First-principles data

| compound | symmetry | method | result |
|---|---|---|---|
| cubic LaAu₅ | #216 | vdW-DF-cx | electronic DOS in a window of about ±0.2 eV centered on the Fermi energy 0.508 states/eV per atom |
| SrCo4P3 | P4/mmm | rSCAN | electronic DOS in a window of about ±0.2 eV centered on the Fermi energy 0.415 states/eV per atom |
| monoclinic CoPd₂NiSi₄ | #6 | N12-SX | electronic DOS in a window of about ±0.2 eV centered on the Fermi energy 0.165 states/eV per atom |
| tetragonal Mn₂Pt₃Al | #99 | DFT (r2SCAN) | electronic DOS in a window of about ±0.2 eV centered on the Fermi energy 0.527 states/eV per atom; DOS spin polarization near E_F -9.79 %; maximum local spin moment 3.959 μ_B |